Calculated properties

HISS predicts that an N dangling bond (backed by three Ga) near the interface of Al2SiO5 on GaN(0001) (1.1 Å into the GaN from interface 2, the N face, (000-1), of GaN against Al2SiO5, total charge +1, reaction: among the atoms of N-H + H on an anion, a step that breaks N-H and O-H and forms N-H and O-H) (remark: one path at one site in one model; not checked against measurements) has a final-state energy EFS measured from the separated neutral dangling bond, gas-phase H₂ and hole at the top of the GaN valence band of -4.70 eV.

r2SCAN+rVV10 predicts that a Zr monomer at a close-packed step on Pt(100) (remark: the adatom is metastable, as it's lower once it enters or rearranges the surface; the program warned about an electronic state) has an adsorption energy difference between the foot of the step and the terrace (step minus terrace, negative if the step is favored) of -0.503 eV.